Simulation summary

Experimentally, GaSb (zincblende, F-43m) has a work function of 4.76 eV.
Q: What does LDA give for the (001) cubic GaSb surface in Pa-3 (11.3 Å film)?
A: The workfunction is 4.43 eV.

Task: estimate the HSE06@PBE result for a Se atom occupying a Cl lattice site (7-fold site) in monoclinic Cs2LiCl3 in P21/m (1 in 12).
Answer: calculated largest gap near E_F 3.065 eV, calculated HOMO-LUMO gap 1.582 eV, total spin magnetic moment of the cell 1 μB and maximum spin magnetic moment on a single atom 0.356 μB

Q: What does r2SCAN give for the (10-10) surface of LiC6 in P6/mmm (3.7 Å film)?
A: The workfunction is 6.43 eV.

Q: What does PBE give for the (11-20) trigonal ordered InP0.5As0.5 surface in P3m1 (10.7 Å film)?
A: The electron affinity is 4.17 eV.

Task: estimate the PBE result for a C atom occupying a N lattice site in willemite-II Si3N4 (1 in 16) (remark: doubtful).
Answer: maximum spin magnetic moment on a single atom 0.222 μB

Task: estimate the LDA result for the (100) tetragonal PdPt surface in P4/nmm (8.2 Å film).
Answer: nearest-neighbor distance averaged over all atoms 2.655 angstrom, film thickness measured between the outermost atomic centers 6.678 angstrom and min. internuclear distance 2.621 angstrom

Q: What does LDA give for a neutral Ga antisite on the Al site in rhombohedral GaAlO3 in R3c (40-atom cell, from the pure elements) (remark: doubtful: it includes the strain energy of another functional's geometry)?
A: The formation energy E_f is 3.21 eV.

Q: What does PBE give for trigonal ordered Sn0.75Si0.25 in P3m1?
A: The density of states N(E) averaged over approximately E_F ± 0.4 eV is 0.141 states/eV per atom, the highest Γ-point phonon frequency of the simulation cell is 310.6 cm-1 and the ΔH_mix from the P63/mmc end members Si and Sn is 119.1 meV/atom.